First-principles data

According to Boltzmann transport with scattering in proportion to the density of states (r2SCAN's bands fitted to HSE06's, with spin-orbit coupling), γ-palladium(II) chloride (temperature: 300, bands: hse06, doping: 19) has a Seebeck coefficient at 300 K and an electron concentration of 10¹⁹ cm⁻³ (scattering rate proportional to the DOS) of -270 uV/K and a Seebeck coefficient at 300 K and a hole concentration of 10¹⁹ cm⁻³ (scattering rate proportional to the DOS) of 299 uV/K.
According to scattering in proportion to the density of states in r2SCAN with spin-orbit coupling, trigonal Te₃S (#152) (temperature: 300, doping: 19) has a Seebeck coefficient at 300 K and an electron concentration of 10¹⁹ cm⁻³ (scattering rate proportional to the DOS) of -256 uV/K and a Seebeck coefficient at 300 K and a hole concentration of 10¹⁹ cm⁻³ (scattering rate proportional to the DOS) of 357 uV/K.
At the Boltzmann transport with scattering in proportion to the density of states (r2SCAN's bands fitted to HSE06's, with spin-orbit coupling) level, trigonal Cs₃Nb₂Cl₁₅ (#150) (temperature: 300, bands: hse06, doping: 19) shows a Seebeck coefficient at 300 K and an electron concentration of 10¹⁹ cm⁻³ (scattering rate proportional to the DOS) of -576 uV/K and a Seebeck coefficient at 300 K and a hole concentration of 10¹⁹ cm⁻³ (scattering rate proportional to the DOS) of 407 uV/K.
At the scattering in proportion to the density of states in r2SCAN level, rhombohedral PbGeTe₂ (#160) (temperature: 300, doping: 19) shows a Seebeck coefficient at 300 K and an electron concentration of 10¹⁹ cm⁻³ (scattering rate proportional to the DOS) of -199 uV/K and a Seebeck coefficient at 300 K and a hole concentration of 10¹⁹ cm⁻³ (scattering rate proportional to the DOS) of 278 uV/K.
According to Boltzmann transport with scattering in proportion to the density of states (r2SCAN's bands fitted to HSE06's, with spin-orbit coupling), cubic Au₃TaTe₄ (#215) (temperature: 300, bands: hse06, doping: 19) has a Seebeck coefficient at 300 K and an electron concentration of 10¹⁹ cm⁻³ (scattering rate proportional to the DOS) of -514 uV/K and a Seebeck coefficient at 300 K and a hole concentration of 10¹⁹ cm⁻³ (scattering rate proportional to the DOS) of 171 uV/K.
At the scattering in proportion to the density of states in r2SCAN level, tetragonal ZnGaBS₄ (#82) (temperature: 300, doping: 19) shows a Seebeck coefficient at 300 K and an electron concentration of 10¹⁹ cm⁻³ (scattering rate proportional to the DOS) of -101 uV/K and a Seebeck coefficient at 300 K and a hole concentration of 10¹⁹ cm⁻³ (scattering rate proportional to the DOS) of 403 uV/K.
At the scattering in proportion to the density of states in r2SCAN with spin-orbit coupling level, tetragonal ZnAuPS₄ (#82) (temperature: 300, doping: 19) shows a Seebeck coefficient at 300 K and an electron concentration of 10¹⁹ cm⁻³ (scattering rate proportional to the DOS) of -113 uV/K and a Seebeck coefficient at 300 K and a hole concentration of 10¹⁹ cm⁻³ (scattering rate proportional to the DOS) of 352 uV/K.
At the Boltzmann transport with scattering in proportion to the density of states (r2SCAN's bands fitted to HSE06's, with spin-orbit coupling) level, Au3NbTe4 (P-43m) (temperature: 300, bands: hse06, doping: 19) shows a Seebeck coefficient at 300 K and an electron concentration of 10¹⁹ cm⁻³ (scattering rate proportional to the DOS) of -470 uV/K and a Seebeck coefficient at 300 K and a hole concentration of 10¹⁹ cm⁻³ (scattering rate proportional to the DOS) of 170 uV/K.